[r²SCAN] monoclinic Ba2DyO11V3 (P21/c) (remark: 4f moments left out): magnetic moment = 0.00 μB/atom
[r²SCAN] hexagonal Al2LaPt3 (P6/mmm): magnetic moment = 0.00 μB/atom
[r²SCAN] TiMo2Si6 (C222): magnetic moment = 0.00 μB/atom
[r2SCAN+rVV10] orthorhombic As4La5Te (Immm): magnetic moment = 0.00 μB/atom
[r2SCAN+rVV10] orthorhombic ruthenium tetraboride (RuB4) (Pnnm): magnetic moment = 0.00 μB/atom
[r2SCAN+rVV10] monoclinic AsMg2P3Sn2 (C2): magnetic moment = 0.00 μB/atom
[r²SCAN] orthorhombic Ge3NiTm (Cmmm) (remark: 4f moments left out): magnetic moment = 0.00 μB/atom
[r2SCAN+rVV10] triclinic Cd7Hg8NbS8Te8 (P1) (remark: the magnetic order is undecided): magnetic moment = 0.00 μB/atom